{"compound": "amorphous InGaZnO4", "system": "In atom (bonded to 6 O; to 5 O without the defect; 2.71 Å from the defect) at interstitial H (charge +1; as a hydroxyl; nearest metals Zn at 2.4 Å, Zn at 2.5 Å, Zn at 2.6 Å, In at 2.7 Å and Zn at 2.9 Å)", "method": "LAK on r2SCAN geometries", "remark": "such values missed their lab check, which had only other elements; a learned potential made the glass; includes a lasting rearrangement of the glass", "¹¹⁵In NMR quadrupolar coupling parameter C_Q [MHz]": 187}